When the aqueous cleavage of the Si-N bond of Si(NH2)3-NHSiF3 (a cluster model of silicon nitride) by H3PO4 (3 further explicit waters, etchant at 1 mol/L, associative path) is calculated with B3LYP-D4/C-PCM (remark: this method missed its lab check; probably overstates the barrier, as another protonated group would leave first; ωB97M-V's Si-N barriers are far below those from measured etch rates), the free energy difference at 25 °C between the two points that fix the ωB97M-V barrier (upper minus lower) is 114.7 kJ mol⁻¹.

We ran r2SCAN-D4//ωB97X-D3(BJ) on gaseous Ag(PH3) (name: (phosphine)silver) (remark: not checked against measurements) and found that its IE_v is 6.08 eV, its adiabatic ionization potential is 5.98 eV, its vertical electron affinity is 0.53 eV, its adiabatic electron affinity EA_ad (anion fragments into a weakly bound complex) is 1.09 eV and its VDE of the anion (dissociated into weakly bound fragments) is 1.35 eV.

When hexagonal CaCu5 (P6/mmm) (J ⟂ [0001] within the (10-10) surface plane, single crystal, Fuchs-Sondheimer-type diffuse surfaces with p = 0) is calculated with r2SCAN + a Boltzmann size-effect model (remark: not checked against measurements; its bulk resistivity comes from a calculation that missed its lab check), the thin-film resistivity at 295 K and 5 nm thickness is 14.7 micro-ohm cm, the thin-film resistivity at 295 K and 10 nm thickness is 11.4 micro-ohm cm and the thin-film resistivity at 295 K and 20 nm thickness is 9.49 micro-ohm cm.

We ran r2SCAN+rVV10 on the reaction In(HCOO)2* + F* → In vacancy + InF(HCOO)2(g) at a top In atom (originally bonded to 6 F) on InF3 surface with (01-12) orientation (1.17 nm² supercell) (remark: not checked against measurements; a state may be metastable) and found that its ΔE_des of the etch product is 4.77 eV.

When one Au atom on defective free-standing monolayer 1H-MoS2 (a single V_S in the upper face) under 4% biaxial tension (as-landed position, atom supplied from below) is calculated with r2SCAN+rVV10, the Bader partial charge of gold is 0.08 e, the Au magnetic moment (Hirshfeld) is 0.03 μ_B, the net spin magnetization is 1 μ_B and the minimum Au–S distance is 2.24 Å.

We ran LAK on r2SCAN geometries on a Ga atom (neighbours O at 1.81, 1.82 and 1.87 Å; nearest metal Ga at 3.12 Å; 1.87 Å from the defect) at an O vacancy (charge +1; the missing O was bonded to 1 In and 2 Ga; nearest metals Ga at 1.8 Å, Ga at 1.9 Å, In at 2.3 Å, In at 3.5 Å and Ga at 3.6 Å) in In-Ga-O in the amorphous phase (In:Ga at. ratio 1:1) (remark: a learned potential made the glass; this form is never the stable one in HSE06) and found that its s-orbital spin population in the atom's PAW sphere is 0.026 electrons, its p contribution to the atom's net spin in its projector augmented-wave (PAW) sphere is 0.045 electrons and its net spin of d character in the atom's projector augmented-wave sphere is 0.013 electrons.

We ran transition-state theory on optB88-vdW//r2SCAN+rVV10 on tricarbonyl(trimethylenemethane)ruthenium adsorbed on a full inhibitor layer of 3-hexyne (bound by hexyne → C6H9* + ½ H2; 3.2 per nm²) on clean Ru(0001) (surface cell area 1.57 nm²) (remark: not checked against measurements; with estimated vibrations) and found that its log10 of the molecular desorption rate constant in s⁻¹ at 150 °C is 12.7.

When substitutional Na on the Si site in 4H-silicon carbide (4H polytype, quasi-cubic Si site, charge q = 0, spin moment 3 μ_B, defect density 1 × 10²⁰ cm⁻³, orientational average) is calculated with PBEsol (partly with r2SCAN force constants) + T-matrix and Boltzmann transport (remark: the same calculation in r2SCAN missed its lab check; leaves out scattering by the defect's spin or reorientation; the change in the bonds probably reaches beyond the atoms calculated; from a small supercell, whose images affect the defect strongly), the lattice thermal conductivity at room temperature with defect scattering from the mass difference only is 414 W m-1 K-1 and the lattice thermal conductivity κ_L at room temperature including only the force-constant perturbation of the defect is 163 W m-1 K-1.

We ran r2SCAN+rVV10 on Zn and Nb co-doped wurtzite GaN (33.3% and 16.7% of cation sites, respectively) (no applied stress, one SQS realization with cell contents Ga24Zn16Nb8N48) and found that its CN_eff(N) is 3.9 and its d_mean(N), bond length is 1.972 Å.

When an O atom (bonded to 1 In, 1 Ga and 2 Zn; 3.22 Å from the defect) at interstitial H (charge +1; as a hydroxyl; nearest metals Zn at 2.4 Å, Zn at 2.5 Å, Zn at 2.6 Å, Ga at 2.6 Å and In at 2.6 Å) in amorphous InGaZnO4 generated with a cooling rate of 270 K/ps is calculated with HSE06 on r2SCAN geometries (remark: such values missed their lab check; a learned potential made the glass), the C_Q (e²qQ/h) of ¹⁷O is 2.93 MHz.

We ran DFT (LDA) on polar o-ZrO2 co-doped with cation-site La (3.12%) and anion-site F (1.56%) (mechanically free, single Zr31LaO63F SQS, monodomain, long axis as 1, polarization as 3, sign of P taken from the fluorite reference) (remark: not checked against measurements) and found that its elastic modulus C11 is 386 GPa, its elastic modulus C22 is 386 GPa, its elastic modulus C33 is 363 GPa, its elastic modulus C23 is 134 GPa, its elastic modulus C13 is 126 GPa and its elastic modulus C12 is 162 GPa.

We ran ωB97M-V/SMD//B3LYP-D4 on aqueous Si-N bond rupture in the Si(OSiH3)2(OH)-NHSiH3 cluster model of Si oxynitride with H3PO4 as the etching species (3 additional explicit H₂O, etchant at 1 mol L⁻¹, associative reaction path) (remark: this method missed its lab check; ωB97M-V's Si-N barriers are far below those from measured etch rates) and found that its maximum Gibbs energy rise from the reactants or any minimum to a later transition state at 25 °C is 39.7 kJ mol⁻¹, its log10 k (Eyring, per bond, k in s⁻¹, 25 °C, 1 M etchant) is 5.8 and its log_10 of the second-order transition-state theory rate constant per bond in M⁻¹ s⁻¹ (25 °C, dilute limit) is 5.8.

When the initial uptake of bis(cyclopentadienyl)cobalt after the inhibitor (dimethylamino)trimethylsilane (100 Pa; a layer with a one-molecule gap in each cell wherever it stays, which leaves SiOCH with none) on Cu(111) (bare) versus SiOCH, represented by methylated amorphous SiO2 with 2.8 Si–CH3 and 1.4 OH per nm² (P_prec = 10 Pa) is calculated with transition-state theory on optB88-vdW//r2SCAN+rVV10 (no better than guessing on published processes) (remark: r2SCAN+rVV10 missed its lab check on sticking probabilities; first steps on ideal surfaces, not a film's selectivity; one patch of a glass that a learned potential made; the slab may have a lower form; this approach missed its lab check on selectivity; uptake on Cu(111) may be too high), the log10 of the uptake selectivity for Cu(111) over SiOCH (ratio of rates) at 150 °C is 6.9, the log10 of the uptake selectivity for Cu(111) over SiOCH (ratio of rates) at 250 °C is 4.5 and the log10 of the uptake selectivity for Cu(111) over SiOCH (ratio of rates) at 350 °C is 3.0.

When a Ga atom (bonded to 4 O; to 5 O without the defect; 3.23 Å from the defect) at an O vacancy (charge +2; the missing O was bonded to 3 Ga and 1 Zn; nearest metals Ga at 1.9 Å, Zn at 2.4 Å, Ga at 2.4 Å, Ga at 2.5 Å and Ga at 3.2 Å) in Ga-Zn-O in the amorphous phase (Ga:Zn at. ratio 5:1) is calculated with DFT-r2SCAN (remark: such values missed their lab check; a learned potential made the glass), the ⁷¹Ga NMR quadrupolar coupling parameter C_Q is -18.8 MHz and the quadrupole asymmetry parameter η is 0.65.

We ran DFT-r2SCAN on the Σ75 (7-51)[11-2] symmetric tilt grain boundary in rock-salt TiN and found that its shortest N–N interatomic distance is 2.47 Å, its shortest N–Ti interatomic distance is 1.90 Å and its shortest Ti–Ti interatomic distance is 2.77 Å.

When substitutional Au on the Ru site in amorphous Ru50Ta50 (averaged over sites) is calculated with PBEsol on r2SCAN geometries (remark: not checked against measurements; a learned potential made the glass; only 1 site gave a value; sites were chosen for an easy hop of the host's atom), the dopant–vacancy pair binding energy, adjacent Ru vacancy, positive if attractive is 0.25 eV and the hopping barrier to a neighbouring vacant Ru site is 0.83 eV.